Simulation summary

According to r²SCAN ΔSCF, interstitial B in monoclinic HfO2 [P21/c] (charge +3, atom: Hf with 7 O at 2.02 to 2.28 Å and 1 B at 2.36 Å, 2.4 Å from the defect) (remark: such values missed their lab check, which had only other elements; the frozen core may make Hf's shifts 10 to 20% too large) has a Hf 4f core-level binding energy shift from the defect-free crystal of 0.97 eV, an initial-state term of ΔE_B(Hf 4f) (defective minus perfect crystal) of 0.97 eV and a final-state contribution to the Hf 4f core-level shift relative to the perfect crystal of 0.00 eV.
At the HSE06 ΔSCF level, a Hf atom (bonded to 7 O at 2.04 to 2.36 Å; 5.4 Å into the amorphous HfO2 from the interface) in a stack of model 2 of the amorphous HfO₂/amorphous SiO₂ heterostructure (remark: atoms' shifts narrowly missed their lab check; one small model of the interface; the frozen core made Hf's shifts 21% too large in test molecules) shows a ΔE_B(Hf 4f) referenced to the average line position inside the a-HfO₂ layer of 0.29 eV.
At the LAK ΔSCF on r²SCAN geometries level, a Hf atom (bonded to 7 O at 2.06 to 2.34 Å and 1 N at 2.75 Å; bonded to the added N; 3.4 Å into the amorphous HfO2 from the electrode's outer plane) at N on O's site (2.1 Å into the amorphous HfO2 from the electrode's outer plane) in a stack of amorphous HfO₂ layer between (001)-oriented TiN electrodes with an additional 5.2 oxygen atoms per square nanometre (remark: atoms' shifts narrowly missed their lab check; one small model of the interface; the stack has a lower, rebuilt form; the shift's zero is unsure by a few tenths of an eV; the frozen core made Hf's shifts 21% too large in test molecules) shows a Hf 4f binding energy shift with respect to the average in defect-free amorphous HfO₂ at 3–5.5 Å from the metal of 0.54 eV.
At the HSE06 ΔSCF level, a Hf atom (bonded to 6 O at 2.01 to 2.20 Å; 5.8 Å into the amorphous HfO2 from the interface) in a stack of HfO₂ on indium-terminated (001) InP (remark: atoms' shifts narrowly missed their lab check; one small model of the interface; the frozen core made Hf's shifts 21% too large in test molecules) shows a ΔE_B(Hf 4f) referenced to the average line position inside the a-HfO₂ layer of 0.03 eV.
At the PBEsol ΔSCF on r²SCAN geometries level, a nearest-neighbor F_O–V_Zr pair in ZrHfO₄ [Pc, no. 7] (polar orthorhombic phase, Hf and Zr in alternate (001) planes, charge -1, on the O site with 2 Hf at 2.04 to 2.13 Å and 1 Zr at 2.17 Å, atom: Hf with 6 O at 2.05 to 2.24 Å and 1 F at 2.13 Å, 2.1 Å from the defect) (remark: such values missed their lab check, which had only other elements; the frozen core may make Hf's shifts 10 to 20% too large) shows a Hf 4f core-level binding energy shift from the defect-free crystal of -0.10 eV.
At the HSE06 ΔSCF level, a Hf atom (bonded to 6 O at 2.02 to 2.27 Å and 1 F at 2.19 Å; bonded to the added F; 2.2 Å into the amorphous HfO2 from the interface) at an O vacancy with added 2 F (charge +2; 0.9 Å into the amorphous HfO2 from the interface) in a stack of HfO₂ on InGaZnO₄ (both amorphous) (remark: atoms' shifts narrowly missed their lab check; one small model of the interface; includes a wider rearrangement of the stack; atoms move off their sites; the frozen core made Hf's shifts 21% too large in test molecules) shows a defect-induced shift in the Hf 4f binding energy of the same atom of 0.27 eV.
According to HSE06 ΔSCF, a Hf atom (bonded to 6 O at 2.05 to 2.22 Å; 3.9 Å into the amorphous HfO2 from the SiO2/HfO2 interface nearest the channel's upper face) in a stack of HfO2/SiO2 on Si(001) (model 2) (remark: atoms' shifts narrowly missed their lab check; one small model of the interface; a final state kept from drawing electrons into an empty level; the frozen core made Hf's shifts 21% too large in test molecules) has a ΔE_B(Hf 4f) referenced to the average line position inside the a-HfO₂ layer of 0.02 eV.
According to PBEsol ΔSCF on HSE06+D3(BJ) geometries, a Hf atom (bonded to 8 O at 2.06 to 2.30 Å; 5.6 Å into the amorphous HfO2 from the interface) in a stack of a-HfO₂-coated MoS₂ monolayer (remark: atoms' shifts narrowly missed their lab check; one small model of the interface; the frozen core made Hf's shifts 21% too large in test molecules) has a ΔE_B(Hf 4f) referenced to the average line position inside the a-HfO₂ layer of 0.04 eV, a Hf 4f XPS shift (initial-state part, referenced to the average peak position inside the amorphous HfO₂ film) of 0.07 eV and a core-hole screening contribution to the Hf 4f shift with respect to the average line in the interior of the amorphous HfO₂ of -0.03 eV.
At the PBEsol ΔSCF on HSE06 geometries level, a Hf atom (bonded to 7 O at 2.02 to 2.64 Å; 0.8 Å into the amorphous HfO2 from the interface) in a stack of HfO₂ on InGa₃Zn₂O₈ (both amorphous) (remark: atoms' shifts narrowly missed their lab check; one small model of the interface; the frozen core made Hf's shifts 21% too large in test molecules) shows a ΔE_B(Hf 4f) referenced to the average line position inside the a-HfO₂ layer of 0.02 eV, a Hf 4f XPS shift (initial-state part, referenced to the average peak position inside the amorphous HfO₂ film) of 0.05 eV and a core-hole screening contribution to the Hf 4f shift with respect to the average line in the interior of the amorphous HfO₂ of -0.03 eV.
At the HSE06 ΔSCF level, a Hf atom (bonded to 7 O at 2.05 to 2.44 Å; 2.5 Å into the amorphous HfO2 from the interface) in a stack of Ge(001)–HfO₂ interface (remark: atoms' shifts narrowly missed their lab check; one small model of the interface; the frozen core made Hf's shifts 21% too large in test molecules) shows a ΔE_B(Hf 4f) referenced to the average line position inside the a-HfO₂ layer of 0.38 eV.
According to PBEsol ΔSCF on HSE06 geometries, a Hf atom (bonded to 7 O at 1.97 to 2.50 Å; 3.4 Å from the defect's centre; 1.0 Å into the amorphous HfO2 from the interface) at interstitial H (charge +1; 1.9 Å into the amorphous Al2O3 from the interface) in a stack of HfO₂ on Al₂O₃ (both amorphous) (remark: atoms' shifts narrowly missed their lab check; one small model of the interface; the frozen core made Hf's shifts 21% too large in test molecules) has a Hf 4f XPS peak shift toward higher binding energy from the average position inside the amorphous HfO₂ before the defect is introduced of 0.58 eV, an initial-state component of the Hf 4f binding-energy shift, referenced to the average peak position inside the pristine a-HfO₂ of 0.49 eV and a core-hole screening part of the hafnium 4f XPS peak shift from the mean position inside the defect-free amorphous HfO₂ layer of 0.09 eV.
According to HSE06 ΔSCF on r²SCAN geometries, a nearest-neighbor Hf_In–V_In pair in ZnGaInO₄ [P2/m, no. 10] (Ga and Zn ordered in rows, charge -2, on the In site with 6 O at 2.15 to 2.21 Å and the In site with 6 O at 2.17 to 2.23 Å, atom: Hf with 6 O at 1.97 to 2.25 Å, part of the defect) (remark: such values missed their lab check, which had only other elements; the frozen core may make Hf's shifts 10 to 20% too large) has a Hf 4f BE shift referenced to the hafnium-on-gallium defect with charge +1 of -0.94 eV.